First-principles data

compound; space group; system; theory; remark; result
[La(C6H4O2)(OH)(H2O)4]⁰(aq); -; "distorted pentagonal bipyramidal, singlet, ligand bound by 2 phenolic O; ligand, in any protonation state: catecholate"; B3LYP-D4/C-PCM with no outer waters; -; "shortest bond length from La to the ligand's phenolic O 2.463 Å; longest bond length from La to the ligand's phenolic O 2.472 Å; r(La-OH) 2.315 Å; d_min(La–OH2) 2.688 Å; length of the longest lanthanum–water bond 2.738 Å"
m-hafnium oxide; -; W_Hf–V_O pair, charge -2, spin 1, on the O site with 3 Hf at a mean 2.08 Å, about C1 symmetry, nucleus: W with 4 O at 2.06 to 2.18 Å and 2 Hf at 2.75 to 2.77 Å, part of the defect and with the most spin; DD-PBE0 on HSE06 geometries; "transition-metal guests' couplings missed their lab check; the ground state is unsure; much of the isotropic part may be the PAW potential's error; the PAW potential made test molecules' isotropic parts too large; the orbital term is left out, and may be large; the isotropic part lacks core polarization"; A_iso(¹⁸³W) -95.2 MHz
otherwise H-covered 4H-SiC(0001); -; reaction H(g) + CH3* → CH2* + H2(g) (abstraction by a radical) at a surface Si atom, a neighbouring Si bears H, 0.98 nm² cell; transition-state theory on ωB97M-V//r²SCAN+rVV10; r2SCAN+rVV10 missed its lab check on barriers; "log10 of the reaction rate per free site in s⁻¹ from the gas at 1 Torr and 1100 °C 3.4; log10 of the reaction rate per free site in s⁻¹ from the gas at 1 Torr and 1350 °C 3.7; log10 of the reaction rate per free site in s⁻¹ from the gas at 1 Torr and 1600 °C 3.9"
AlCl4 adsorbate on NiAl(100), Al-terminated; -; -; rev-vdW-DF2; some starts fell apart, so it may be short-lived; "net atoms-in-molecules (AIM) charge of the adsorbate -2.06 e; work function change upon adsorption at one adsorbate per 1.0 nm² 0.94 eV; highest harmonic vibrational frequency of the adsorbate 514 cm⁻¹"
N2H4 adsorbate on a clean InP(110) substrate; -; coverage 0.68 per nm², intact; rev-vdW-DF2//r²SCAN+rVV10; the same calculation in r2SCAN+rVV10 missed its lab check; E_slab+ads − E_slab − E_ads,free -1.20 eV
zinc-blende SiGe; -; V_Si–O_i pair, an ordered alloy, net spin 1 μB at charge -1 and 0 μB at charge -2; HISS; the same atoms are lower as another defect; "ΔQ (-1/-2) 2.36 amu^½ Å; maximum ionic displacement between the -1 and -2 charge states 0.14 Å"
interstitial O near the interface of HfO2 on Si(001); -; 0.9 Å into the Si from interface 2, the lower (001) face of Si against HfO2, bonded to 2 Si at charge 0, bonded to 2 Si at charge -2; r2SCAN meta-GGA; "one site in one model; one charge is only metastable; its rebonding leaves an atom further out short of a bond; the defect moves or rebonds away from this site; the same calculation in HSE06 missed its lab check"; (-1/-2) charge transition level above the Si VBM -0.56 eV
α-alumina; R-3c; Mg_Al–N_O pair, charge 0, spin 1, about C1 symmetry, nucleus: Al with 5 O at 1.84 to 1.97 Å and 1 N at 1.91 Å, 1.91 Å from the atom with the most spin; HSE06 hybrid DFT; the isotropic part lacks core polarization; "principal ²⁷Al hyperfine coupling of smallest magnitude -17.2 MHz; intermediate-magnitude principal value of the ²⁷Al hyperfine tensor -21.4 MHz; largest-magnitude principal component of A(²⁷Al) -21.4 MHz"
amorphous indium gallium zinc oxide with an atomic ratio of In:Ga:Zn = 4:1:1; -; "O atom (bonded to 3 In and 1 Ga; 3.65 Å from the defect) at an O vacancy with one H 3.7 Å away (charge -1; as H on metal; the missing O was bonded to 4 In; the metals nearest to the vacant site are Ga at 1.7 Å, In at 1.7 Å, In at 1.8 Å, In at 3.2 Å and Zn at 3.6 Å)"; HSE06 on r²SCAN geometries; "such values missed their lab check; a learned potential made the glass; it may ionize in a larger cell; metals trap two of the electrons, and in HSE06 such forms are almost never as stable as charge +1"; ¹⁷O quadrupole coupling C_Q (eQV_zz/h) 2.63 MHz
Aurivillius-phase strontium bismuth tantalate; Cmc21; Cr_Bi, with the pure elements as reservoirs; rev-vdW-DF2 with HSE06 band edges; not checked against measurements; "defect formation energy E^f for a mid-gap Fermi level -1.11 eV; energetically most favorable charge state, Fermi level halfway between VBM and CBM 3 e"
Hf substituting for one N atom in the outermost layer of the TiN(100) surface; -; Hf relaxes off the site; BEEF-vdW on rescaled rev-vdW-DF2 geometries; "the same calculation in rev-vdW-DF2 missed its lab check on pure metals; metastable, as the impurity lies lower away from the site"; "substitutional formation energy of Hf on the N site relative to bulk Hf and NH3(g) − 3/2 H2 5.04 eV; energy of segregation from the corresponding site 4.3 Å deep to this site (negative if favorable) -5.83 eV"
Ga-Zn-O in the amorphous phase (Ga:Zn at. ratio 2:1); -; "O atom (bonded to 3 Ga; 3.49 Å from the defect) at interstitial H (charge +1; as a hydroxyl; nearest metals Zn at 2.4 Å, Ga at 2.4 Å, Ga at 2.5 Å, Zn at 2.6 Å and Ga at 2.7 Å)"; LAK on r²SCAN geometries; "such values missed their lab check; a learned potential made the glass"; ¹⁷O quadrupole coupling C_Q (eQV_zz/h) 3.24 MHz
C (carbon); Fd-3m; B_C–S_C pair, charge 0, spin 1/2, about Cs symmetry, nucleus: C with 3 C at 1.51 to 1.54 Å and 1 S at 1.76 Å, 1.76 Å from the atom with the most spin; HSE06 hybrid DFT; -; "A_iso(¹³C) 115 MHz; dipolar ¹³C hyperfine coupling constant T (A∥ = a_iso + 2T) 6.40 MHz; integrated spin magnetization in the atom's Voronoi volume 0.061 electrons; s-projected spin magnetization within the atom's PAW sphere 0.015 electrons; Np↑ − Np↓ in the atom's PAW sphere 0.032 electrons"
one additional S atom incorporated in an amorphous Ru50Ta50 matrix; -; mean over cells, without zero-point energy; PBEsol on rescaled r²SCAN geometries; "not checked against measurements; a learned potential made the glass"; solution energy E_sol at the lowest-energy site (per atom, referenced to triplet S2 gas) -2.30 eV
bare β-Si3N4(0001); -; C atom (bonded to H and C, and to Si of the surface) of intact adsorbed dicobalt hexacarbonyl tert-butylacetylene, coverage 0.67 per nm²; r²SCAN ΔSCF on r²SCAN+rVV10 geometries; "its lab check passed, but had no case like this; the surface is metastable, as it has a lower form; partly dissociated, with a bond stretched by over 18%; at best metastable, as a reacted form is lower; a bond of the surface opens"; C 1s BE (vs. E_vac of the adsorbate-free surface, one-point calibration to experiment) 287.81 eV
CH3OH* decomposition to CH2OH* + H* over Mo(110) in the presence of coadsorbed ethylcyclopentadienyl (EtCp) at 2.3 nm⁻²; -; 1.75 nm² cell; optB88-vdW//rev-vdW-DF2; "the same calculation in rev-vdW-DF2 missed its lab check on clean surfaces' barriers; it binds differently on the clean surface; the clean surface's cell may differ in width"; ΔEa,app (covered − clean), with gas-phase reference states 0.35 eV
a free-standing (-111) film of 6 cation layers cut from monoclinic (P21/c) Hf0.5Zr0.5O2; -; Hf and Zr in alternate planes, 2×1 cell, bare, doped with 1 Si for Hf per 88 Å² cell, dopants in the second cation layer; one-shot HSE06 on r²SCAN+rVV10 orbitals and geometries; "not checked against measurements; the k-mesh can miss a band edge"; "vacuum level on the side nearer the dopants minus the valence band edge energy 7.40 eV; far-side ionization potential (IP) 7.59 eV; electron affinity (EA) at the face closest to the dopants 2.34 eV; electron affinity Eea of the film face away from the dopants 2.52 eV; computed energy band gap (counting any surface states) 5.1 eV"
amorphous indium gallium zinc oxide with an atomic ratio of In:Ga:Zn = 3:1:1; -; "Ga atom (with a share of the trapped electrons; neighbours O at 1.92, 1.94 and 2.04 Å; nearest metal In at 2.76 Å; 1.43 Å from the defect) at an O vacancy with one H 2.8 Å away (charge -1; as H on metal; the missing O was bonded to 3 In and 1 Ga; the metals nearest to the vacant site are Ga at 1.4 Å, In at 2.0 Å, In at 2.5 Å, In at 3.6 Å and Ga at 3.9 Å)"; r2SCAN meta-GGA; "a learned potential made the glass; metals trap two of the electrons, and in HSE06 such forms are almost never as stable as charge +1"; number of s electrons gained within the atom's sphere on introducing the defect 0.14
NiSi (nickel monosilicide); Pnma; Nb randomly substituted for Ni, 3.1 per 100 lattice sites, or 6% of the Ni sites; DFT (PBEsol); -; DOS at EF 0.33 states/(eV atom)
In-Ga-O in the amorphous phase (In:Ga at. ratio 2:1); -; "O atom (bonded to 3 In and 1 Ga; to 2 In and 1 Ga without the defect; 3.87 Å from the defect) at interstitial H (charge +1; as a hydroxyl; nearest metals In at 2.5 Å, In at 2.6 Å, Ga at 2.6 Å, In at 3.0 Å and In at 3.3 Å)"; r2SCAN meta-GGA; "not checked against measurements; a learned potential made the glass; without the cell's charged background, about 0.2 eV higher per unit of positive charge; with the core hole its sign may differ"; "O 1s binding energy shift in the initial-state approximation, relative to the O mean in the pristine film 0.14 eV; change in the atom's initial-state O 1s binding energy on introducing the defect 0.39 eV"
clean InAs(001)-(2×4)β2; -; reaction HCl(g) → Cl* + H* (dissociative adsorption) at the two atoms of one dimer (bare As and bare As), the dimer is a top one, 2.96 nm² cell; HSE06-D3(BJ)//r²SCAN+rVV10; not checked against measurements; "binding energy before reaction (negative if bound) -0.38 eV; overall reaction energy, from the separated reactants to the product 0.51 eV"
oxo-transfer reaction Ru(CH2CHCHCH2)(CO)2 + N2O → RuO(CH2CHCHCH2)(CO)2 + N2 in the gas phase; -; -; ωB97M-V//ωB97X-D3(BJ); -; "transmission coefficient κ (Eckart tunneling, highest TS, 100 °C) 1.6; transmission coefficient κ (Eckart tunneling, highest TS, 200 °C) 1.3; transmission coefficient κ (Eckart tunneling, highest TS, 300 °C) 1.2; transmission coefficient κ (Eckart tunneling, highest TS, 400 °C) 1.2"
the aqueous reaction HF + Ga(OH)2(NHGaF(OH)(H2O))(H2O) → Ga(OH)2(NH2)(H2O) + GaF2(OH)(H2O); -; undissociated molecules at 1 mol/L in pure water, no explicit solvent; DLPNO-CCSD(T)/CBS//B3LYP-D4 plus ωB97M-V/SMD solvation; "checked against only a few measurements; the continuum hydrates HF too weakly"; reaction free energy at 25 °C -38.4 kJ/mol
gas-phase reaction Ru(C2H5)Cp(CO)2 + Si(CH3)(OSiH3)3 → Ru(C2H5)(CH3)(CO)2 + Si(OSiH3)3(cyclo[CHCHCHCHCH]); -; "second reactant: a molecular model of a methyl; surface modeled: a low-k organosilicate"; r²SCAN-D4//ωB97X-D3(BJ) (ωB97X-V for some structures); not checked against measurements; heat of reaction ΔH at 298 K 225.8 kJ/mol
tetragonal (P4mm) KNbO3(001) sandwiched between short-circuited Au(001) electrodes; -; 16 cation planes thick, ending in NbO2 below and KO above, fcc Au strained to fit the film, abrupt single-domain model, polarized toward the top interface, reached by spontaneous reversal from the opposite polarity; LDA on r²SCAN+rVV10 geometries; "not checked against measurements; sensitive to the k-mesh; a band edge is near the Fermi level in r2SCAN+rVV10, so carriers may spill into the film"; Ez in the film (+z along the out-of-plane polarization) 3.8 MV/cm
C on Si's site near the interface of nitrided SiO2 on the polar faces of 4H-SiC; -; 6.4 Å into the 4H-SiC from interface 2, the C face, (000-1), of 4H-SiC against nitrided SiO2, at a site bonded to 4 C; HSE06 hybrid DFT; one site in one model; "M_tot (spin) for charge state 0 0.00 Bohr magnetons; shortest interatomic distance from the C atom to a bonded neighbor, C, charge state 0 1.652 Å; net atomic charge on the C atom from IAO population analysis, charge state 0 0.10 e"
[Hf(C3H2O4)(H2O)6]²⁺(aq) ⇌ [Hf(C3H2O4)(OH)(H2O)5]⁺(aq) + H⁺(aq); -; ligand, in any protonation state: malonate; PBE0-D3(BJ)/SMD//B3LYP-D4 with 12 explicit outer waters; "the same calculation in ωB97M-V/SMD missed its lab check; the method's mean absolute error on like measurements is 2.2 log units"; acidity constant pK_a at 25 °C 2.8
amorphous indium gallium zinc oxide with an atomic ratio of In:Ga:Zn = 3:2:1; -; O atom (of those within 4 Å) whose 1s level changes most at an O vacancy (charge +2); r²SCAN ΔSCF; "not checked against measurements; a learned potential made the glass; some sites aren't minima in HSE06; some sites include a lasting rearrangement of the glass"; 1-sigma scatter of the oxygen 1s core-electron binding energy shift (ΔCEBE) across 36 sites 0.52 eV
silicon vacancy with 3 added hydrogen atoms near the interface of Si3N4 on silicon(001); -; 3.8 Å into the Si from interface 1; r2SCAN meta-GGA; "one site in one model; the defect moves or rebonds away from this site; includes a wider rearrangement of the stack; not checked against measurements"; energy gained on binding 3 isolated hydrogen atoms, Fermi level at the CBM of Si 8.66 eV
amorphous Al2SiO5; -; reaction Si-O + HCl → Si-Cl + H-O of one molecule with one Si-O bond, at one 1.59 Å bond picked as typical, with the attacked Si bonded to 4 O, and the leaving O to 1 Si and 1 Al at an angle of 143° to the bond; PBE0-D3(BJ) on r²SCAN+rVV10 geometries; "the same calculation in r2SCAN+rVV10 missed its lab check on reaction energies; a learned potential made the glass; the search is unsure in glasses with a metal; the molecule splits at another bond first"; ΔE_rxn (vs. free molecule + empty glass, negative = favourable) 1.33 eV
Si–N bond cleavage in Si(OH)3-NHSi(CH3)3 (a cluster model of SiCN) by HF together with H3O⁺ in aqueous solution; -; 3 further explicit waters, etchant at 1 mol/L, its parts already together, associative path; ωB97M-V/C-PCM//B3LYP-D4; "this method missed its lab check; ωB97M-V's Si-N barriers are far below those from measured etch rates"; "Δ‡G at 25 °C (greatest increase from the reactants or any preceding local minimum) 29.2 kJ/mol; base-10 logarithm of the per-bond Eyring rate in s⁻¹ at 25 °C and a pre-associated etchant concentration of 1 mol L⁻¹ 7.7"
surface step cyclo[CH(SiCl3)CHCHCHCH]* → (Cp)* + SiCl3* on the Si-terminated ZrSi2(021) surface (axes c < a < b); -; -; harmonic transition-state theory on RPBE//rev-vdW-DF2; -; "log10(k1/s⁻¹), forward step, T = 200 °C -4.6; log10(k1/s⁻¹), forward step, T = 300 °C -1.3; log10(k1/s⁻¹), forward step, T = 400 °C 1.1; log10(k_rev/s⁻¹) at 300 °C, per site at unit coverages -5.8; reactive sticking coefficient at 300 °C (log10) -21.0"